Crystal  Case  Functional  Remark  Quadrupole coupling C_Q of ¹⁷O [MHz]  Field-gradient asymmetry η
underdense amorphous InGaZnO4 of density 5.53 g/cm³  O atom (bonded to 1 In and 2 Ga; 3.82 Å from the defect) at an O vacancy holding one H (charge -1; as H on metal; the missing O was bonded to 1 Ga and 2 Zn; nearest metals Zn at 1.8 Å, Zn at 2.5 Å, Ga at 2.7 Å, Zn at 3.4 Å and Ga at 3.8 Å)  r²SCAN  such values missed their lab check; a learned potential made the glass; metals trap two of the electrons, and in HSE06 such forms are almost never as stable as charge +1  5.25  0.34